DFT results

With RPBE//r2SCAN+rVV10, we obtain for the etch step (*Si)CF3 + HF(g) → *SiF + CHF3(g) (HF breaking the last C-Si back bond; once the site has reacted with 2 F2; C in place of the reacting Si atom) on Si(100)-2×1 with the dangling bond of every dimer atom saturated by one F (A_cell = 1.18 nm²) (remark: r2SCAN+rVV10 missed its lab check on barriers; may include the relief of strain in an etched pit) a ΔE‡_rev (adsorbed products → TS) of 3.69 eV.